DFT results

Br–H bond cleavage in adsorbed HBr on W(110), leaving Br* and H* by rev-vdW-DF2 (remark: this method missed its lab check; the saddle is mainly another motion than the bond's breaking) -> Ea from the adsorbed reactant 0.02 eV, apparent activation energy relative to the gas-phase reactant -0.42 eV
gas-phase dissociation AsCl2(OEt) → AsCl(OEt) + Cl by CCSD(T)//ωB97X-D3(BJ) (remark: not checked against measurements) -> bond cleavage energy at 0 K 3.40 eV
clean Ge(001)-2x1 with its in-plane lattice constant changed by +1.5%, reaction SiHCl3(g) → SiHCl2* + Cl* (dissociative adsorption; the two halves go to facing atoms of two dimer rows) at whichever two nearby dimer atoms give the lowest path (bare Ge and bare Ge), 2.64 nm² cell by r2SCAN+rVV10 -> d(Si-Ge) of the new bond, product 2.37 Å, d(Cl-Ge) of the new bond, product 2.22 Å
H abstraction from adsorbed cyclopentadiene by the Mo(321) surface to form Cp(ads) and H(ads) by rev-vdW-DF2 (remark: not checked against measurements) -> surface reaction energy ΔE, each adsorbate in its own cell -1.05 eV
ionizing collision of an electron with a free MoCl5 molecule producing MoCl4 + Cl⁺ + 2e by r2SCAN-D4//ωB97X-D3(BJ) (remark: not checked against measurements) -> thermochemical threshold at 0 K 15.10 eV
non-crystalline InGaZnO4, O atom (bonded to 2 In and 2 Ga; 2.75 Å from the defect) at an O vacancy holding two H (charge +2; as one H on metal and a hydroxyl; the missing O was bonded to 3 In and 1 Zn; nearest metals In at 2.0 Å, In at 2.3 Å, In at 2.4 Å, Zn at 2.4 Å and Zn at 3.0 Å) by r²SCAN (remark: not checked against measurements; a learned potential made the glass; without the cell's charged background, about 0.2 eV higher per unit of positive charge; with the core hole its sign may differ) -> initial-state O 1s core-level binding energy shift relative to the O average in the defect-free film 0.45 eV, defect-induced initial-state shift in the O 1s binding energy of the same atom 0.47 eV
bare C54-TiSi2(001) surface relative to amorphous SiO2 (OH density 4.1 nm⁻²), initial uptake of tricarbonyl(trimethylenemethane)ruthenium after the inhibitor butylphosphonic acid (100 Pa; a full layer wherever it stays), precursor at 10 Pa by transition-state theory on optB88-vdW//r2SCAN+rVV10 (no better than guessing on published processes) (remark: r2SCAN+rVV10 missed its lab check on sticking probabilities; first steps on ideal surfaces, not a film's selectivity; one patch of a glass that a learned potential made; the reference surface relaxed to a lower form; the slab has a lower form; this approach missed its lab check on selectivity; uptake on SiO2 may be too high; uptake on TiSi2(001) may be too low) -> log₁₀(r(TiSi2(001))/r(SiO2)), T = 150 °C -4.3, log₁₀(r(TiSi2(001))/r(SiO2)), T = 250 °C -3.6
elementary step Al(C2H5)Cl2* → AlCl2* + C2H5* on NiAl(110) with mixed Al/Ni termination by rev-vdW-DF2 (remark: this method puts whole depositions too far uphill) -> surface reaction energy ΔE, each adsorbate in its own cell 0.49 eV
gas-phase dissociative electron attachment e⁻ + AsH2(SiMe3) → AsH2⁻ + SiMe3 by CCSD(T)//ωB97X-D3(BJ) (remark: not checked against measurements) -> thermochemical threshold at 0 K 1.70 eV
Al2O3 on cation-terminated In0.5Ga0.5As(001), O atom (bonded to 3 Al at 1.80 to 2.04 Å and 1 In at 2.15 Å; 4.6 Å from the defect's centre; 1.4 Å into the amorphous Al2O3 from the interface) at an O vacancy (charge +2; 4.5 Å into the amorphous Al2O3 from the interface) in a stack by HSE06 ΔSCF (remark: atoms' shifts narrowly missed their lab check; one small model of the interface; the alloy is an ordered stand-in) -> ΔBE (O 1s, same atom, with defect minus without) 1.33 eV
the gas-phase dissociative electron attachment e⁻ + MoBr4 → MoBr3⁻ + Br by ωB97M-V//ωB97X-D3(BJ) (remark: not checked against measurements) -> thermochemical threshold at 0 K -0.14 eV
wurtzite aluminum nitride in P63mc, complex formed by interstitial H and B replacing Al, in its lowest form at each charge by HSE06 (remark: not checked against measurements) -> change in defect formation energy at -1.5% volumetric strain under hydrostatic deformation, charge state -1, Fermi level at the VBM -40 meV, change in defect formation energy at +1.5% volumetric strain under hydrostatic deformation, charge state -1, Fermi level at the VBM 34 meV, strain-induced shift in formation energy under -2% in-plane biaxial strain on (001), q = -1, EF = E_VBM 126 meV, strain-induced shift in formation energy under +2% in-plane biaxial strain on (001), q = -1, EF = E_VBM -200 meV, E_form(ε = -1%) − E_form(ε = 0), uniaxial σ ∥ [100], q = -1, EF = EV, lowest-energy orientation -34 meV, E_form(ε = +1%) − E_form(ε = 0), uniaxial σ ∥ [100], q = -1, EF = EV, lowest-energy orientation -66 meV
F_Ta defect at a depth of 3.3 Å in N-terminated ε-TaN(10-11), F relaxes off the site by rev-vdW-DF2 -> z(F) − z(top atoms of clean surface) -4.33 Å, off-centre displacement of the fluorine atom 1.66 Å, r(F–nearest Ta) 2.08 Å, r(F–nearest N) 2.35 Å, QTAIM charge of F -0.72 e, maximum displacement of the host atoms 0.31 Å
Ga-substituted perovskite CaTiO3 (1 Ga_Ti + 1 H_i per 8 f.u.), lowest arrangement found, stress-free, space group P1, pseudocubic axes a ≤ b ≤ c by r2SCAN+rVV10 (remark: this method missed its lab check; the cell is polar, so this may be a frozen ferroelectric's response) -> soft TO mode frequency for E ∥ a 106 cm^-1, soft phonon frequency for polarization along b 84 cm^-1, ω_soft (E ∥ c) 72 cm^-1, a-axis soft-mode contribution normalized to the a-axis ionic dielectric constant 0.15, soft-mode dielectric strength normalised to the sum over all polar phonons (E ∥ b) 0.23, soft-mode dielectric strength normalised to the sum over all polar phonons (E ∥ c) 0.56
the gas-phase dissociation Rh(Me-amd)2⁺ → Rh(Me-amd) + Me-amd⁺ (rearranged), Me-amd: N,N'-dimethylacetamidinato by ωB97M-V//ωB97X-D3(BJ) (remark: not checked against measurements; a ground state's spin is unsure; spin-contaminated) -> dissociation energy at 0 K 5.58 eV
3-layer stack of MoSi2N4 in AbBcBbA BcCaCcB CaAbAaC stacking, sites lettered from the bottom, anions in capitals by HSE06 on r2SCAN+rVV10 geometries (remark: not checked against measurements) -> theoretical energy gap 2.12 eV
(2×2)-O/Ru(0001) (0.25 ML, hcp hollow), surface Ru atom (bonded to H and 9 Ru, and to C of the adsorbate; 1.2 Å below the adsorbate-free surface's top heavy atom) beside reacted AlHMe2 (split into CH4Al (on O and Ru) and CH3 (on Ru)), coverage 0.99 per nm² by RPBE ΔSCF on r2SCAN+rVV10 geometries (remark: its lab check passed, but had no case like this; other products may be lower) -> binding energy Eb of the ruthenium 3d5/2 level with respect to the Fermi energy after calibration to one experimental line 279.66 eV, ΔEB(Ru 3d5/2) relative to the substrate line -0.34 eV
antiparallel bilayer of WSi2N4 on MoSi2N4 sliding from AbBcBbA BaAcAaB to AbBcBbA CbBaBbC stacking, sites lettered from the bottom, anions in capitals, strained to a common lattice by r2SCAN+rVV10 (remark: not checked against measurements) -> sliding barrier (out of AbBcBbA BaAcAaB stacking) 40.68 meV per unit cell, sliding barrier per area (out of AbBcBbA BaAcAaB stacking) 5.612 meV/Å², sliding barrier (out of AbBcBbA CbBaBbC stacking) 0.72 meV per unit cell, peak interlayer shear stress (out of AbBcBbA BaAcAaB stacking) 1181 MPa
amorphous SiO2 with 4.1 OH per nm², MoCl5 adsorbed on a full inhibitor layer of bis(dimethylamino)dimethylsilane (bound by SiMe2(NMe2)2 + H* → SiC4H12N* + C2H7N; 2.1 per nm²), 1.45 nm² cell by r2SCAN+rVV10 (remark: not checked against measurements; one patch of a glass that a learned potential made; the slab has a lower form) -> adsorption energy for molecular (undissociated) adsorption, negative if favorable -0.99 eV
α-Al2O3(0001) slab with a fluorinated surface holding 15.3 F per nm², ligand transfer F* + SiCl3(CH3) → Cl* + SiFCl2(CH3), which hands Cl to a top Al atom (originally bonded to 3 O and 3 F), 1.37 nm² cell by r2SCAN+rVV10 (remark: this method missed its lab check on barriers; a higher saddle may lie on the way; a surface atom is also pulled from its site) -> activation energy from the adsorbed state 3.06 eV, energy of the transition state relative to the isolated reactants 2.73 eV, reverse reaction barrier with the products still adsorbed 1.02 eV, overall activation energy with desorption included, taken as the largest climb from any state to a later one 3.06 eV
m-zirconia, interstitial Al by HSE06 (remark: a lower state may be missing; the host's gap may be too narrow; this method missed its lab check) -> (3+/1+) charge transition level above the VBM 4.37 eV, (3+/1+) charge transition level below the CBM 0.90 eV
Cu2Al3 in P-3m1 by RPBE (remark: not checked against measurements) -> dimensionless electron–phonon coupling λel-ph 0.289, λtr along the a axis 0.300, λtr,c 0.305, Allen-Dynes logarithmic average phonon frequency 17.4 meV
Cr adatom on a freestanding 2H-MoTe2 monolayer by HSE06 (remark: the same atoms are lower as another defect; not checked against measurements) -> binding energy of the free neutral atom to the sheet (positive if bound) 0.69 eV
gas-phase reaction GeCl2(OH)2 → GeCl(OH)2 + Cl by a collision-limit estimate on ωB97M(2)//PBE0-D3(BJ) (remark: not checked against measurements) -> common logarithm of an upper bound on the high-pressure-limit rate constant in s⁻¹ at 200 °C -26.3, common logarithm of an upper bound on the high-pressure-limit rate constant in s⁻¹ at 300 °C -18.7, common logarithm of an upper bound on the high-pressure-limit rate constant in s⁻¹ at 400 °C -13.5
4H-silicon carbide, interstitial S, in the lowest form on its migration path by r²SCAN (remark: a rival form or path lies close; not checked against measurements) -> relaxation volume of the defect with charge 0 18.4 Å^3
In-Ga-Zn oxide (amorphous, 3:1:2 metal atomic ratio), O atom (neighbours In at 2.09 Å (which has 5 O), In at 2.16 Å (6 O), In at 2.19 Å (6 O); 3.59 Å from the defect) at an O vacancy (charge +2; the missing O was bonded to 2 In and 1 Ga; nearest metals Ga at 2.4 Å, In at 2.6 Å, Ga at 3.2 Å, In at 3.3 Å and Zn at 3.4 Å), 1 eV broadening, energy scale calibrated to ZnO's measured peak by r2SCAN with half a core hole (remark: not checked against measurements; a learned potential made the glass) -> maximum cross-section σ_max of the 1st of 2 O K-edge absorption peaks 1.12 Mb, O K-edge absorption cross section at the 2nd of 2 peaks 0.95 Mb
amorphous Si3N4 surface with 4.3 NH2 nm⁻² and 4.3 NH nm⁻², reaction Mo(PhEt)2 → Mo(PhEt)* + PhEt (Mo(PhEt)2 = bis(ethylbenzene)molybdenum) at a full inhibitor layer of acetylacetone (enol) (bound by Hacac + NH2* → C5H7O2* + NH3; 3.4 per nm²), less one molecule per cell,, 1.16 nm² cell, gas at 10 Pa by transition-state theory on optB88-vdW//r2SCAN+rVV10 (remark: not checked against measurements; crowded by its periodic images; from a constrained structure, not a true saddle; its edge-sharing tetrahedra may be unusually reactive; one patch of a glass that a learned potential made; the slab has a lower form; the true top may be higher; with estimated vibrations) -> log10 of the net turnover frequency in s⁻¹ at 150 °C, neglecting competing reactions -30.0, log10 of the net turnover frequency in s⁻¹ at 250 °C, neglecting competing reactions -24.9, log10 of the net turnover frequency in s⁻¹ at 350 °C, neglecting competing reactions -21.4
gas-phase ligand exchange SiH3N(CH3)2 + AlH3 → SiH4 + AlH2(N(CH3)2) by ωB97X-D3(BJ) -> molar activation entropy from infinitely separated reactants along the singlet reaction path at 1 bar and 298 K -170.1 J/(mol K), zero-point energy correction to the activation enthalpy from separated reactants (singlet pathway) 14.5 kJ/mol
the reaction SiCl2N(C(CH3)(NCH3))(CH3)* → Me-amd* + SiCl2* on Ni/Si-terminated NiSi(111), Me-amd: N,N'-dimethylacetamidinate by rev-vdW-DF2 -> breaking N-Si bond distance at the TS 3.10 Å, rigid-slab imaginary frequency at the first-order saddle point, given as a positive number 90 cm^-1, net Bader charge of the adsorbate at the transition state -1.72 e, zero-point energy correction to the forward activation energy -0.06 eV
gaseous RhCp⁺, doublet, cation of: (cyclopentadienyl)rhodium by ωB97X-D3(BJ) -> center-to-ligand d_min(Rh–C) 2.104 Å, maximum centre-to-ligand Rh–C distance 2.211 Å
Co3Si in P63/mmc by RPBE//rev-vdW-DF2 -> E_form -0.22 eV atom⁻¹
boron nitride (BN) in F-43m, (110) APB, after sliding sideways from the ideal structure, under 2% tensile biaxial strain in the plane, repeated every 30 Å by r²SCAN (remark: not checked against measurements) -> theoretical band gap of the perfect crystal 4.800 eV